[r2SCAN meta-GGA] InVNAs (space group P3m1): density of states within about 0.2 eV of the Fermi level = 0.451 states/eV per atom, spin polarisation near the Fermi level = 37.46 %, largest spin moment on one atom = 1.325 μB
[MACE-MPA-0 (machine-learned potential)] Zn4SnS6 (space group Cc): formation energy = -0.5 eV/atom
[LAK] rhombohedral IrNi3Si8 (space group R-3m, #166): density of states within about 0.4 eV of the Fermi level = 0.226 states/eV per atom
[DFT (PBEsol)] monoclinic Ge2SiN4 (space group Pm, #6): theoretical smallest direct gap = 2.869 eV